Simulation summary

Compound & System & Functional & Remark & Reacting Mo-N distance at the transition state (shorter of two) [Å] & Longer reacting Mo-N distance at the transition state [Å] & d(N–H) of the reacting pair at the TS [Å] & d(Mo–Cl) of the reacting pair at the TS [Å] & d(H–Cl) of the reacting pair at the TS [Å] \\
\hline
amorphous Si$_3$N$_4$ with 4.3×10¹⁴ cm⁻² NH$_2$ and 4.3×10¹⁴ cm⁻² NH & reaction N-H* + MoO2Cl2 → N-MoO2Cl* + HCl at a full inhibitor layer of pivalic acid (bound by tBuCOOH + NH2* → C5H9O2* + NH3; 3.4 per nm²), less one molecule per cell,, supercell area of 1.16 nm² & r2SCAN+rVV10 & one patch of a glass that a learned potential made; the slab has a lower form & 2.11 & 2.26 & 1.58 & 3.56 & 1.41 \\